First-principles data

DFT (PBEsol) gives Mg-doped wurtzite BeO with Mg on 25% of cation sites (cell relaxed to zero stress, single Be$_{36}$Mg$_{12}$O$_{48}$ SQS, all units switched together via the layered hexagonal phase) a spontaneous polarisation along c, taken as half the switched charge of 104.9 μC/cm2. DFT-LDA predicts that Mg-doped wurtzite ZnS with Mg on 4.17% of cation sites (cell relaxed to zero stress, single Zn$_{46}$Mg$_2$S$_{48}$ SQS, all units switched together via the layered hexagonal phase) has a spontaneous polarisation along c, taken as half the switched charge of 65.7 μC/cm2. DFT (PBEsol) predicts that Y-doped wurtzite Al$_{0.67}$Sc$_{0.33}$N with Y on 16.7% of cation sites (film orientation (0001), biaxial strain +1%, one Al$_{24}$Sc$_{16}$Y$_8$N$_{48}$ SQS, switching path: uniform, via layered hexagonal) has a spontaneous polarisation along c, taken as half the switched charge of 76.2 μC/cm2.